{"compound": "Sr2Si3Al", "space_group": "No. 187", "method": "GGA-PBEsol", "remark": "doubtful", "electronic DOS in a window of about ±0.2 eV centered on the Fermi energy [states/eV per atom]": 0.454}
{"compound": "ZrAu", "space_group": "No. 63", "system": "on the lattice of ZrRh", "method": "r²SCAN+rVV10", "electronic DOS in a window of about ±0.2 eV centered on the Fermi energy [states/eV per atom]": 0.877, "avg. Fermi velocity vF [10⁵ m/s]": 2.916}
{"compound": "VRh3", "space_group": "Pm-3m", "method": "HSE", "electronic DOS in a window of about ±0.2 eV centered on the Fermi energy [states/eV per atom]": 0.384, "avg. Fermi velocity vF [10⁵ m/s]": 6.510}
{"compound": "Zr2SSeTe2", "space_group": "No. 156", "system": "+0.8% uniaxial strain along [11-20]", "method": "TM", "electronic DOS in a window of about ±0.2 eV centered on the Fermi energy [states/eV per atom]": 0.483}
{"compound": "Pd2CuSn2", "space_group": "No. 164", "system": "on the lattice of Pd2AgSn2", "method": "HSE", "electronic DOS in a window of about ±0.2 eV centered on the Fermi energy [states/eV per atom]": 0.253}
{"compound": "B3N2As", "space_group": "No. 156", "system": "at 6 GPa", "method": "TASK", "electronic DOS in a window of about ±0.2 eV centered on the Fermi energy [states/eV per atom]": 0.068}
{"compound": "WNbS2Se2", "space_group": "No. 156", "method": "HSE06+D3(BJ)", "electronic DOS in a window of about ±0.2 eV centered on the Fermi energy [states/eV per atom]": 0.358}
{"compound": "VNi6In", "space_group": "P4/mmm", "method": "HSE", "electronic DOS in a window of about ±0.2 eV centered on the Fermi energy [states/eV per atom]": 0.155}
{"compound": "Cr6O", "space_group": "No. 162", "method": "BLYP", "electronic DOS in a window of about ±0.2 eV centered on the Fermi energy [states/eV per atom]": 1.210}
{"compound": "MoVB4", "space_group": "No. 191", "method": "r²SCAN+SOC", "electronic DOS in a window of about ±0.2 eV centered on the Fermi energy [states/eV per atom]": 0.383}
{"compound": "HfTi2B6", "space_group": "No. 191", "method": "HSE12", "electronic DOS in a window of about ±0.2 eV centered on the Fermi energy [states/eV per atom]": 0.101}
{"compound": "PtAu3", "space_group": "No. 47", "method": "TPSS", "electronic DOS in a window of about ±0.2 eV centered on the Fermi energy [states/eV per atom]": 0.384, "avg. Fermi velocity vF [10⁵ m/s]": 7.538}